Relaxed structures from a DFT study of interstitial O near the interface of amorphous HfO2 on amorphous Al2O3

They can include metastable forms and reference structures, such as a clean host or a free molecule. Learned potentials proposed many of the starting structures, and made any amorphous part.

A periodic cell (Al52Hf40O159), relaxed in HSE06:
251
Lattice="11 0 0 0 11 0 0 0 23.3476" pbc="T T T"
Al 7.777 5.729 0.007
Al 3.286 7.135 0.064
O 0.752 4.513 0.156
Hf 0.035 6.545 0.251
Hf 1.173 9.491 0.347
Hf 4.699 2.308 0.438
O 2.402 0.157 0.526
O 9.669 3.082 0.53
O 3.753 5.434 0.535
O 7.116 7.252 0.636
Hf 8.17 1.846 0.812
Hf 4.489 10.006 0.973
O 10.029 8.226 1.142
Hf 8.044 8.944 1.069
O 1.713 7.583 1.187
O 4.409 7.806 1.362
O 8.58 10.979 1.469
O 7.457 4.973 1.601
O 0.995 1.943 1.677
O 6.298 9.828 1.783
Hf 5.34 5.817 1.88
O 4.384 1.125 1.977
O 5.054 3.743 1.967
O 10.175 5.635 2.013
Hf 0.072 3.772 2.159
O 0.852 9.86 2.344
O 7.039 1.748 2.608
O 3.402 9.924 2.642
Hf 2.342 0.724 2.75
O 1.624 4.415 3.076
Hf 2.873 7.988 3.084
Hf 10.634 8.349 3.142
O 8.423 9.023 3.153
Hf 8.422 5.253 3.34
O 3.876 6.263 3.331
Hf 7.383 10.883 3.364
O 9.536 3.477 3.534
O 6.58 6.444 3.509
Hf 5.297 2.624 3.675
O 1.146 7.213 3.727
O 3.488 1.815 4.129
O 9.404 6.957 4.179
O 7.088 3.948 4.341
O 1.264 0.85 4.444
O 8.963 0.555 4.476
O 4.519 4.221 4.619
Hf 2.614 5.134 4.628
Hf 7.459 7.921 4.737
O 6.352 9.734 4.712
O 3.229 8.519 4.955
O 10.741 9.158 4.973
Hf 8.39 2.497 5.06
O 6.458 1.546 5.154
Hf 10.766 0.103 5.484
O 1.906 3.496 5.583
Hf 5.718 5.544 5.655
O 7.749 6.027 5.746
O 5.767 7.574 5.876
Hf 4.648 9.271 6.023
O 4.182 0.252 6.084
Hf 2.63 1.612 6.096
O 10.065 5.08 6.133
O 1.332 6.04 6.052
Hf 10.538 7.172 6.074
O 10.278 2.066 6.182
O 8.564 8.599 6.224
O 3.814 5.858 6.47
O 1.411 0.011 6.822
O 8.112 3.166 6.915
O 4.351 2.801 7.005
Hf 0.643 4.119 7.027
Hf 5.65 1.226 7.198
O 0.917 8.203 7.307
O 9.903 10.616 7.408
O 7.73 0.813 7.517
O 6.284 4.997 7.527
Hf 8.435 5.104 7.484
Hf 7.929 9.826 7.587
Hf 2.549 6.952 7.657
O 5.888 10.102 7.679
O 1.605 2.41 7.834
O 9.597 6.92 7.849
O 3.708 8.683 7.837
Hf 9.428 1.791 8.09
O 10.075 3.796 8.422
O 1.518 5.32 8.4
Hf 0.647 9.933 8.362
Hf 4.888 4.019 8.63
O 3.88 0.769 8.662
O 6.003 2.345 8.935
O 4.137 5.884 9.316
O 10.998 0.8 9.371
O 8.396 9.225 9.373
Hf 4.293 9.91 9.419
O 8.39 5.473 9.534
Hf 2.23 1.643 9.609
O 3.188 3.503 9.679
O 2.131 10.328 9.737
O 2.223 7.296 9.905
Hf 9.431 7.321 9.86
O 10.995 8.678 9.914
O 8.882 2.175 10.001
O 5.803 8.446 10.019
Hf 2.203 5.228 10.288
O 5.863 10.931 10.424
Hf 9.591 4.051 10.528
O 0.788 3.807 10.568
O 5.622 3.97 10.799
Hf 5.612 1.88 10.882
Hf 4.561 7.121 10.873
O 10.516 6.046 11.015
Hf 7.261 9.595 11.071
O 3.724 1.491 11.233
O 3.639 8.933 11.217
Hf 10.209 0.843 11.302
Hf 1.527 8.873 11.334
O 8.381 7.855 11.492
O 1.298 1.453 11.576
O 8.263 0.263 11.768
O 3.214 5.958 12.002
O 6.154 6.473 12.028
O 10.179 2.699 12.117
O 8.252 4.425 12.055
Al 6.521 4.727 12.069
O 0.011 10.115 12.106
Al 0.882 3.177 12.227
Al 2.755 1.213 12.72
O 6.493 2.076 12.698
Al 10.746 6.268 12.768
O 1.115 7.443 12.815
Al 7.496 7.31 12.972
O 6.851 9.075 12.994
O 0.649 4.776 13.105
O 2.148 10.476 13.233
Al 8.138 1.319 13.328
O 2.252 2.912 13.353
O 4.282 0.647 13.612
O 9.074 6.323 13.566
Al 2.739 6.617 13.616
O 9.841 0.728 13.676
O 6.581 4.566 13.863
Al 0.357 10.668 13.875
Al 8.373 4.53 13.979
O 3.539 8.198 13.983
Al 5.65 1.539 14.189
O 8.643 2.797 14.295
Al 3.61 10.03 14.255
O 7.034 0.457 14.518
O 4.381 5.855 14.467
Al 1.521 4.115 14.667
O 6.759 7.295 14.733
Al 6.839 9.69 14.659
O 0.878 1.212 14.875
Al 10.234 2.116 14.907
Al 4.891 7.526 14.999
Al 5.38 4.594 15.133
O 1.956 5.862 15.063
O 10.839 9.638 15.217
O 10.839 3.814 15.345
O 5.18 9.483 15.262
O 5.242 2.769 15.414
O 8.232 9.171 15.618
O 8.432 5.193 15.799
O 3.14 10.887 15.759
Al 8.212 7.298 15.877
Al 2.218 1.397 15.99
O 2.428 3.24 15.957
O 9.983 7.078 16.201
O 9.672 1.213 16.32
Al 10.261 5.199 16.429
Al 9.326 10.415 16.355
Al 0.061 8.452 16.509
O 4.278 7.307 16.657
Al 2.322 6.29 16.8
O 5.844 4.877 16.879
Al 4.321 10.35 17.033
Al 5.546 2.391 17.187
O 1.623 7.929 17.173
Al 7.628 4.701 17.336
O 0.757 5.515 17.329
O 5.409 0.697 17.411
O 7.281 2.873 17.38
O 7.342 7.146 17.459
O 8.035 0.003 17.598
Al 8.55 1.673 17.565
O 10.342 9.682 17.633
O 2.515 1.598 17.692
Al 2.547 3.426 17.753
Al 5.594 7.613 17.781
O 3.204 5.181 17.904
O 9.618 4.439 17.959
O 5.486 9.323 17.964
O 2.891 10.101 18.161
O 4.422 3.16 18.417
Al 4.909 4.976 18.461
Al 6.773 10.359 18.619
Al 2.112 8.678 18.712
O 1.182 3.556 18.918
Al 0.181 5.039 18.993
O 9.177 2.096 19.129
O 7.62 5.152 19.079
Al 2.609 0.585 19.172
O 5.327 6.587 19.156
Al 10.689 10.387 19.222
Al 7.968 7.035 19.255
O 0.791 0.712 19.448
O 7.568 8.932 19.434
O 9.672 6.979 19.534
Al 8.834 3.881 19.587
O 0.681 9.014 19.7
O 4.279 0.108 19.947
O 3.056 7.849 19.923
O 1.064 6.258 19.974
O 6.818 0.485 20.1
Al 0.939 2.35 20.19
O 2.683 2.018 20.301
O 5.338 4.452 20.269
Al 3.957 3.199 20.389
O 9.483 10.797 20.41
Al 8.348 1.318 20.53
O 10.305 4.212 20.543
Al 10.978 7.583 20.464
O 3.236 10.425 20.725
Al 2.644 6.279 20.772
O 7.871 3.074 20.87
Al 5.729 6.11 20.966
O 7.219 7.066 20.975
O 2.971 4.532 21.125
Al 7.195 8.807 21.137
Al 3.945 8.759 21.202
Al 5.441 0.404 21.264
O 5.079 2.296 21.449
O 5.581 9.453 21.442
Al 6.406 3.523 21.637
O 4.327 6.97 21.736
O 0.457 2.406 21.923
Al 9.528 10.633 22.149
O 0.066 8.091 22.183
O 8.499 1.044 22.315
Al 10.37 3.868 22.363
O 6.424 5.129 22.383
O 1.936 6.346 22.433
O 8.315 9.352 22.414
O 9.434 5.531 22.724
O 3.112 8.925 22.84
Al 2.501 4.56 22.901
O 0.06 10.944 22.908
O 5.168 0.408 23.015
O 2.827 2.802 23.231
Al 1.345 1.554 23.281
O 6.633 2.747 23.299

A periodic cell (Al52Hf40O159, charge -1, net moment 1 μB), relaxed in HSE06:
251
Lattice="11 0 0 0 11 0 0 0 23.3476" pbc="T T T"
Al 3.329 7.114 -0.002
O 0.8 4.502 0.139
Hf 0.089 6.54 0.218
Hf 1.232 9.468 0.356
O 2.465 0.147 0.546
Hf 4.736 2.374 0.484
O 9.741 3.081 0.518
O 3.793 5.411 0.498
O 7.213 7.272 0.616
Hf 8.224 1.863 0.828
Hf 4.585 9.937 0.864
O 1.795 7.548 1.146
O 10.147 8.264 1.141
Hf 8.133 8.955 1.077
O 4.471 7.787 1.276
O 8.643 0.001 1.499
O 7.531 4.977 1.548
O 1.057 1.926 1.694
O 6.369 9.829 1.747
Hf 5.383 5.839 1.862
O 5.129 3.804 1.997
O 10.258 5.669 2.01
O 4.412 1.277 2.062
Hf 0.129 3.768 2.143
O 1.022 9.749 2.397
O 7.086 1.757 2.637
O 3.564 9.94 2.567
Hf 2.431 0.711 2.767
Hf 2.929 8.035 3.03
O 1.682 4.389 3.066
Hf 10.717 8.248 3.154
O 8.475 9.005 3.153
Hf 8.454 5.244 3.289
O 3.929 6.306 3.31
Hf 7.429 10.879 3.351
O 9.575 3.473 3.498
O 6.647 6.458 3.469
Hf 5.305 2.639 3.7
O 1.26 7.134 3.705
O 3.506 1.826 4.194
O 9.432 6.924 4.196
O 7.142 3.98 4.334
O 1.294 0.831 4.44
O 8.98 0.553 4.492
O 4.524 4.252 4.635
Hf 2.605 5.205 4.613
Hf 7.47 7.922 4.729
O 6.391 9.753 4.71
O 3.235 8.63 4.889
O 10.79 9.127 4.95
Hf 8.405 2.507 5.055
O 6.464 1.596 5.192
Hf 10.797 0.085 5.474
O 1.935 3.54 5.603
Hf 5.697 5.563 5.697
O 7.717 6.078 5.818
O 5.753 7.6 5.832
Hf 4.647 9.298 6.018
O 4.198 0.275 6.111
Hf 2.645 1.637 6.134
O 10.035 5.081 6.15
O 1.29 6.061 6.058
Hf 10.484 7.178 6.115
O 10.29 2.067 6.177
O 8.595 8.606 6.213
O 3.784 5.96 6.42
O 1.409 0.018 6.842
O 8.11 3.161 6.918
Hf 0.635 4.132 7.021
O 4.361 2.81 7.068
Hf 5.661 1.236 7.243
O 0.884 8.214 7.326
O 9.904 10.615 7.393
O 7.741 0.814 7.548
Hf 8.407 5.095 7.502
O 6.245 4.969 7.55
Hf 7.932 9.83 7.582
Hf 2.515 6.978 7.658
O 5.896 10.107 7.686
O 3.689 8.703 7.815
O 1.578 2.422 7.853
O 9.562 6.921 7.878
Hf 9.447 1.794 8.09
O 10.065 3.806 8.428
O 1.519 5.325 8.395
Hf 0.623 9.947 8.386
O 3.831 0.76 8.663
Hf 4.921 3.967 8.736
O 5.996 2.279 9.033
O 10.964 0.791 9.389
O 4.161 5.845 9.354
O 8.381 9.245 9.379
Hf 4.252 9.914 9.431
O 8.355 5.471 9.544
Hf 2.204 1.64 9.631
O 3.174 3.486 9.703
O 2.102 10.335 9.76
O 2.267 7.298 9.895
Hf 9.412 7.33 9.879
O 10.99 8.66 9.924
O 8.885 2.182 10.003
O 5.771 8.442 10.013
Hf 2.21 5.221 10.279
Hf 9.571 4.066 10.533
O 5.788 10.906 10.467
O 0.773 3.825 10.566
O 5.607 3.92 10.87
Hf 4.519 7.135 10.881
Hf 5.605 1.837 11.044
O 10.481 6.045 11.022
Hf 7.223 9.598 11.07
O 3.614 8.95 11.238
Hf 10.123 0.885 11.331
O 3.695 1.468 11.276
Hf 1.491 8.915 11.38
O 8.349 7.851 11.49
O 1.249 1.466 11.585
O 8.15 0.326 11.765
O 3.188 5.927 12.004
O 6.121 6.483 12.024
O 10.155 2.74 12.13
O 8.223 4.413 12.054
Al 6.498 4.744 12.101
O 10.907 10.117 12.086
Al 0.854 3.202 12.224
Al 2.693 1.227 12.748
Al 10.72 6.267 12.773
O 1.078 7.441 12.808
O 6.337 2.01 12.896
Al 7.472 7.301 12.978
O 6.845 9.065 12.984
O 0.619 4.785 13.118
O 2.067 10.409 13.112
O 2.212 2.931 13.347
Al 8.005 1.312 13.396
O 9.054 6.323 13.569
Al 2.706 6.562 13.614
O 9.777 0.742 13.651
O 4.101 0.663 13.763
O 6.607 4.67 13.879
O 3.465 8.145 13.948
Al 0.28 10.656 13.85
Al 8.373 4.53 13.987
Al 3.471 9.958 14.192
O 8.6 2.796 14.31
O 4.362 5.872 14.488
O 7.031 0.374 14.579
Al 5.504 1.4 14.571
Al 1.496 4.059 14.682
Al 6.822 9.618 14.672
O 0.857 1.177 14.832
O 6.749 7.336 14.752
Al 10.195 2.1 14.893
Al 4.846 7.535 14.99
O 1.937 5.806 15.067
O 5.104 9.434 15.149
Al 5.419 4.662 15.164
O 10.78 9.626 15.189
O 10.805 3.793 15.341
O 5.259 2.944 15.472
O 8.223 9.151 15.651
O 2.827 10.557 15.736
O 8.44 5.201 15.83
Al 8.225 7.291 15.903
Al 2.212 1.248 15.991
O 2.362 3.128 15.964
O 10.004 7.068 16.205
O 5.068 0.758 16.347
O 9.639 1.208 16.321
Al 10.248 5.175 16.445
Al 9.276 10.415 16.385
Al 0.053 8.469 16.488
O 4.302 7.408 16.678
Al 2.265 6.255 16.788
Al 4.289 10.203 16.8
O 5.892 5.043 16.892
O 1.615 7.912 17.143
Al 5.5 2.251 17.23
O 0.749 5.466 17.339
O 7.244 2.872 17.374
Al 7.612 4.684 17.352
O 7.4 7.204 17.498
Al 8.522 1.681 17.577
O 10.369 9.716 17.625
O 8.015 0.007 17.651
O 2.619 1.489 17.689
Al 2.608 3.348 17.724
Al 5.66 7.684 17.773
O 5.592 9.423 17.794
O 3.202 5.194 17.858
O 9.653 4.38 17.976
O 3.07 10.031 18.188
O 4.411 3.221 18.375
Al 4.912 5.04 18.411
O 5.587 0.883 18.501
Al 2.167 8.649 18.658
Al 6.762 10.398 18.721
O 1.26 3.473 18.928
Al 0.249 4.946 19.002
O 9.151 2.068 19.148
O 7.673 5.166 19.089
Al 2.825 0.479 19.212
O 5.356 6.644 19.154
Al 10.763 10.38 19.221
Al 7.969 7.052 19.291
O 0.967 0.609 19.512
O 7.438 8.921 19.518
Al 8.863 3.87 19.594
O 9.66 7.092 19.573
O 0.747 8.995 19.657
O 1.103 6.245 19.93
O 3.078 7.906 19.941
Al 1.116 2.25 20.197
O 5.391 4.474 20.229
O 2.862 1.953 20.262
Al 4.041 3.228 20.331
O 6.842 0.349 20.374
Al 0.03 7.585 20.442
O 9.55 10.798 20.402
O 10.336 4.227 20.538
Al 8.361 1.301 20.585
O 3.865 10.602 20.557
Al 2.692 6.297 20.744
O 7.911 3.073 20.894
Al 5.752 6.115 20.96
O 7.262 7.044 21.041
O 3.004 4.519 21.076
Al 4.002 8.862 21.166
Al 5.301 0.367 21.319
Al 7.213 8.798 21.251
O 5.12 2.291 21.406
Al 6.436 3.508 21.639
O 4.332 6.952 21.699
O 5.631 9.356 21.791
O 0.558 2.394 21.895
Al 9.622 10.636 22.142
O 0.131 8.096 22.165
Al 10.433 3.851 22.339
O 8.635 1.066 22.351
O 6.424 5.115 22.39
O 1.961 6.319 22.394
O 8.428 9.355 22.433
O 9.487 5.528 22.71
O 3.106 8.934 22.774
Al 2.541 4.546 22.859
O 0.144 10.947 22.92
O 5.17 0.487 23.08
O 2.867 2.797 23.22
Al 1.405 1.536 23.299
O 6.679 2.736 23.301
Al 7.815 5.749 23.293

A periodic cell (Al52Hf40O159, charge -2), relaxed in HSE06:
251
Lattice="11 0 0 0 11 0 0 0 23.3476" pbc="T T T"
O 6.763 2.739 0.024
Al 3.371 7.098 0.006
O 0.83 4.515 0.071
Al 7.929 5.719 0.101
Hf 0.167 6.556 0.174
Hf 1.288 9.485 0.373
O 2.485 0.178 0.537
Hf 4.759 2.467 0.475
O 9.796 3.092 0.509
O 3.829 5.381 0.466
O 7.294 7.236 0.749
Hf 4.696 9.924 0.731
Hf 8.302 1.847 0.864
O 10.208 8.297 1.107
Hf 8.19 8.958 1.081
O 1.825 7.517 1.155
O 4.511 7.748 1.279
O 8.708 10.982 1.55
O 1.077 1.94 1.69
O 7.679 4.937 1.668
O 6.421 9.857 1.726
Hf 5.454 5.862 1.84
O 5.211 3.845 2.008
O 10.446 5.796 2.022
O 4.441 1.374 2.062
Hf 0.178 3.804 2.111
O 1.115 9.663 2.425
O 3.648 9.949 2.477
Hf 2.5 0.699 2.735
O 7.175 1.755 2.694
O 1.753 4.349 3.034
Hf 3.022 8.059 2.988
Hf 10.829 8.061 3.091
O 8.472 8.955 3.146
O 4 6.307 3.307
Hf 7.446 10.844 3.345
O 9.629 3.476 3.496
Hf 8.463 5.209 3.459
O 6.641 6.429 3.51
Hf 5.33 2.634 3.691
O 1.41 7.046 3.723
O 3.541 1.796 4.202
O 9.488 6.902 4.204
O 1.331 0.788 4.41
O 7.147 3.928 4.373
O 9.006 0.47 4.495
O 4.532 4.236 4.624
Hf 2.622 5.232 4.572
Hf 7.502 7.917 4.722
O 6.419 9.728 4.728
O 3.307 8.661 4.845
O 10.855 9.027 4.89
Hf 8.439 2.423 5.024
O 6.474 1.552 5.191
Hf 10.843 10.991 5.421
O 1.953 3.542 5.578
Hf 5.709 5.558 5.647
O 7.765 6.014 5.731
O 5.815 7.59 5.882
Hf 4.679 9.28 6.033
O 4.205 0.251 6.123
Hf 2.648 1.62 6.1
O 10.303 1.997 6.121
O 10.063 5.059 6.11
O 1.317 6.047 6.073
Hf 10.518 7.175 6.117
O 8.634 8.568 6.207
O 3.808 5.96 6.406
O 1.423 10.983 6.818
O 8.144 3.121 6.874
O 4.362 2.79 7.045
Hf 0.667 4.135 6.999
Hf 5.675 1.222 7.222
O 0.916 8.191 7.328
O 9.924 10.562 7.355
O 7.766 0.786 7.525
O 6.268 4.952 7.5
Hf 8.43 5.051 7.461
Hf 7.944 9.806 7.561
Hf 2.548 6.946 7.673
O 5.912 10.102 7.694
O 1.568 2.404 7.818
O 3.697 8.688 7.817
O 9.572 6.881 7.862
Hf 9.484 1.756 8.038
O 10.077 3.783 8.384
O 1.509 5.322 8.41
Hf 0.636 9.923 8.372
O 3.829 0.751 8.666
Hf 4.92 3.97 8.69
O 6.003 2.28 8.998
O 4.138 5.848 9.322
O 10.963 0.759 9.351
O 8.363 9.21 9.361
Hf 4.237 9.906 9.438
O 8.347 5.433 9.502
Hf 2.196 1.644 9.605
O 3.167 3.494 9.659
O 2.104 10.308 9.753
O 8.885 2.151 9.942
O 2.281 7.284 9.923
Hf 9.405 7.297 9.86
O 10.983 8.626 9.895
O 5.741 8.428 10.009
Hf 2.194 5.2 10.295
O 0.778 3.765 10.524
Hf 9.563 4.023 10.485
O 5.764 10.889 10.478
O 5.583 3.933 10.805
Hf 4.48 7.127 10.883
Hf 5.587 1.834 11.003
O 10.481 5.999 10.98
Hf 7.204 9.559 11.061
O 3.669 1.505 11.237
Hf 10.095 0.843 11.291
O 3.602 8.94 11.278
Hf 1.468 8.9 11.377
O 1.231 1.425 11.535
O 8.346 7.814 11.478
O 8.127 0.297 11.712
O 8.2 4.371 11.989
Al 6.493 4.755 12.013
O 3.188 5.909 12.044
O 6.11 6.495 12.002
O 10.881 10.096 12.038
O 10.119 2.697 12.081
Al 0.82 3.128 12.18
Al 2.69 1.183 12.699
Al 10.702 6.225 12.74
O 1.068 7.389 12.745
O 6.327 2.024 12.828
O 0.592 4.722 13.042
Al 7.473 7.281 12.996
O 6.874 9.042 12.987
O 2.036 10.425 13.074
Al 7.954 1.277 13.347
O 2.125 2.835 13.362
O 9.041 6.245 13.521
O 9.732 0.703 13.616
O 4.114 0.617 13.669
Al 2.647 6.58 13.656
O 6.563 4.706 13.79
Al 0.242 10.609 13.839
Al 8.326 4.505 13.922
O 3.36 8.143 14.097
Al 3.417 9.962 14.174
O 8.522 2.771 14.276
O 6.972 0.355 14.511
Al 5.449 1.425 14.556
Al 1.366 4.021 14.616
O 4.25 5.926 14.596
Al 6.782 9.607 14.675
O 6.75 7.386 14.8
O 0.718 1.123 14.937
Al 10.074 2.005 14.913
Al 5.356 4.651 15.042
O 1.69 5.802 15.032
O 0.008 9.348 14.955
Al 4.825 7.561 15.14
O 5.046 9.434 15.117
O 5.052 2.99 15.332
O 10.681 3.745 15.262
O 2.813 10.653 15.697
O 8.296 5.221 15.838
O 8.144 9.226 15.773
Al 2.137 1.298 15.986
O 2.175 3.174 15.964
Al 8.133 7.329 16.058
O 5.098 0.84 16.254
O 9.381 1.171 16.325
O 9.891 7.097 16.263
Al 9.978 4.907 16.449
Al 10.911 8.545 16.436
O 5.876 5.086 16.71
Al 1.665 6.217 16.742
Al 4.312 10.332 16.697
Al 8.859 10.512 16.729
O 4.641 7.391 16.92
O 1.479 7.918 17.168
Al 7.445 4.471 17.307
Al 5.218 2.198 17.372
O 6.923 2.768 17.491
O 0.302 5.377 17.511
O 2.776 1.59 17.618
Al 8.481 1.918 17.643
O 9.229 3.703 17.602
O 2.905 5.352 17.593
O 5.67 9.676 17.589
O 10.27 9.836 17.579
Al 2.621 3.433 17.674
O 7.466 7.397 17.744
Al 4.622 5.739 17.755
O 7.812 0.218 17.949
O 3.154 10.069 18.13
Al 5.838 8.064 18.223
O 4.325 3.546 18.333
Al 2.225 8.712 18.615
O 5.075 1.024 18.813
Al 6.377 10.727 18.87
O 1.367 3.501 18.975
O 7.889 5.104 18.974
Al 3.245 0.579 19.128
Al 0.489 4.985 19.224
O 5.276 6.584 19.181
Al 10.825 10.487 19.179
O 9.165 1.994 19.275
Al 8.134 6.81 19.315
O 1.071 0.668 19.417
Al 8.917 3.757 19.579
O 0.8 9.086 19.579
O 9.716 7.26 19.662
O 6.503 9.091 19.697
O 1.231 6.387 19.925
O 3.157 8.023 19.942
Al 1.313 2.199 20.191
Al 4.227 3.399 20.215
O 3.055 2.006 20.257
O 10.364 4.349 20.443
O 5.712 4.413 20.384
Al 0.132 7.728 20.443
O 9.592 10.725 20.405
O 6.829 0.477 20.553
O 3.998 10.587 20.646
Al 8.403 1.268 20.697
Al 2.839 6.403 20.742
Al 5.796 6.073 20.941
O 7.292 7.067 20.896
O 3.11 4.613 20.99
O 8.124 3.136 21.088
Al 4.109 8.891 21.231
Al 5.221 0.714 21.283
Al 7.074 8.788 21.334
O 5.112 2.486 21.561
Al 6.569 3.594 21.745
O 4.387 6.953 21.691
O 0.591 2.426 21.827
Al 9.686 10.538 22.134
O 0.215 8.179 22.159
O 5.622 9.158 22.244
Al 10.421 3.851 22.301
O 8.729 0.986 22.426
O 2.014 6.338 22.36
O 8.43 9.294 22.398
O 6.516 5.21 22.544
O 9.536 5.534 22.712
Al 2.584 4.555 22.785
O 3.105 8.909 22.786
O 0.194 10.952 22.911
O 5.157 0.568 23.053
O 2.863 2.817 23.195
Al 1.418 1.559 23.289
